First-principles data

Compound; Symmetry; Theory; Result
rhombohedral Ag₃Pt₂; No. 166; r2SCAN; volume 16.2 Å3/atom
K3PO4·7H2O; P21; r2SCAN; "shortest H–O distance 0.98 Å; shortest P–O distance 1.54 Å; shortest K–O distance 2.68 Å"